Simulation summary

dissociative attachment of a free electron to SbI3 (gas phase, products SbI2⁻ and I); PBE0-D3(BJ)//ωB97X-D3(BJ) (remark: not checked against measurements; a ground state's spin is unsure); thermodynamic threshold energy at 0 K: -0.04 eV
reaction MnBr(CO)4(g) + e⁻ → Mn(CO)4⁺(g) + Br(g) + 2e⁻; B2GP-PLYP-D3(BJ)//ωB97X-D3(BJ) (remark: not checked against measurements; a ground state's spin is unsure); thermodynamic threshold energy at 0 K: 11.23 eV
the gas-phase ion-pair formation e⁻ + Si(SiH3)F2 → Si(SiH3)F⁺ + F⁻ + e⁻; r2SCAN-D4//ωB97X-D3(BJ) (remark: not checked against measurements); thermodynamic threshold energy at 0 K: 10.43 eV
reaction TiCl3Br(g) + e⁻ → TiCl2Br⁺(g) + Cl(g) + 2e⁻; r2SCAN-D4//ωB97X-D3(BJ) (remark: not checked against measurements); thermodynamic threshold energy at 0 K: 12.72 eV
the gas-phase ion-pair formation e⁻ + AlMeI → AlI⁺ + CH3⁻ + e⁻; B2GP-PLYP-D3(BJ)//ωB97X-D3(BJ) (remark: not checked against measurements); thermodynamic threshold energy at 0 K: 10.16 eV
gas-phase dissociative ionization e⁻ + AlH2Me → AlH2 + CH3⁺ + 2 e⁻; r2SCAN-D4//ωB97X-D3(BJ) (remark: not checked against measurements); thermodynamic threshold energy at 0 K: 13.37 eV
gas-phase dissociative electron attachment e⁻ + InMe(Me-amd) → In(Me-amd) + CH3⁻, Me-amd: N,N'-dimethylacetamidinato; PBE0-D3(BJ)//ωB97X-D3(BJ) (remark: not checked against measurements); thermodynamic threshold energy at 0 K: 0.99 eV
gas-phase dissociative electron attachment e⁻ + Nb(OMe)2 → Nb(OMe)⁻ + OCH3; CCSD(T)//ωB97X-D3(BJ) (remark: not checked against measurements); thermodynamic threshold energy at 0 K: 4.57 eV
the gas-phase dissociative ionization e⁻ + MoO2Cl2(AsH3) → MoO2Cl2 + AsH3⁺ + 2 e⁻; ωB97M-V//ωB97X-D3(BJ) (remark: not checked against measurements); thermodynamic threshold energy at 0 K: 9.75 eV
dissociative electron attachment to gas-phase ReOF2 yielding F⁻ and ReOF; ωB97M-V//ωB97X-D3(BJ) (remark: not checked against measurements); thermodynamic threshold energy at 0 K: 2.11 eV
gas-phase dissociative electron attachment e⁻ + ZnMe(StBu) → ZnMe + StBu⁻; r2SCAN-D4//ωB97X-D3(BJ) (remark: not checked against measurements); thermodynamic threshold energy at 0 K: 1.45 eV
gas-phase ion-pair formation e⁻ + GeMe3(NHMe) → GeMe3⁻ + NHMe⁺ (rearranged) + e⁻; PBE0-D3(BJ)//ωB97X-D3(BJ) (remark: not checked against measurements); thermodynamic threshold energy at 0 K: 8.34 eV